Task: estimate the r²SCAN result for AuBiAsI (R3m).
Answer: calculated Eg 0.28 eV

Q: What does GGA-PBE give for SnGe2S3 (Cm, monoclinic)?
A: The crystal density is 4.227 g cm⁻³, the avg. NN distance rNN is 2.510 angstrom, the lattice constant a is 17.61 angstrom, the unit-cell edge length b is 3.781 angstrom, the c lattice constant is 4.290 angstrom and the lattice angle β of the conventional cell is 97.93 degrees.

Task: estimate the GGA-PBEsol result for Ce3ZrO8 (C2/c, monoclinic) (biaxial ε∥ = +1.2%, (010) plane) (remark: doubtful).
Answer: harmonic mean of the directional hole effective masses 2.110 mₑ

Task: estimate the PET-MAD-S 1.6 (machine-learned potential) result for Lu3Si2F (P-4m2, tetragonal) (remark: doubtful: it relaxed to a cell whose proportions differ from the given one's by over 8%).
Answer: formation energy -1.14 eV/atom